DFT results

- HfO2 [P42/nmc], interstitial Cr: DD-RSH-CAM (remark: this charge state isn't settled) r$_{min}$(Cr–O), charge state q = -2 2.03 angstrom
- MgZnO2 [Pmc21], Cr on Zn's site, an ordered alloy: DFT-r2SCAN r$_{min}$(Cr–O), charge state q = +1 1.91 angstrom, magnitude of the Cr displacement from its lattice site for defect charge +1 0.09 angstrom, r$_{min}$(Cr–O), charge state q = 0 1.98 angstrom, magnitude of the Cr displacement from its lattice site for defect charge 0 0.19 angstrom